reaction AlH(SH)(g) + e⁻ → AlH⁺(g) + SH⁻(g) + e⁻ by ωB97M-V//ωB97X-D3(BJ) (remark: not checked against measurements) → thermochemical threshold energy at 0 K 8.42 eV